DFT results

Compound  Space group  Theory  Valence spin splitting [meV]  Valence spin splitting coefficient α [eV Å]  Conduction spin splitting [meV]  Conduction spin splitting coefficient α [eV Å]
BaO (barium oxide)  Pm-3n, #223  r²SCAN with spin–orbit coupling  0.00  0.00  0.00  0.00
Na4Sn3S8 (sodium tin sulfide)  C2/c, #15  r²SCAN with spin–orbit coupling  0.00  0.00  0.00  0.00
CaAcReO6 (calcium actinium rhenium oxide)  P312, #149  r²SCAN with spin–orbit coupling  4  0.10  5  0.10
Na2MgSe2 (sodium magnesium selenide)  Ibam, #72  r²SCAN with spin–orbit coupling  0.00  0.00  0.00  0.00